| Formula | Symmetry | Functional | Bulk modulus B [GPa] |
|---|---|---|---|
| Zr₂NbC₃ | #194 | PBEsol | 262 |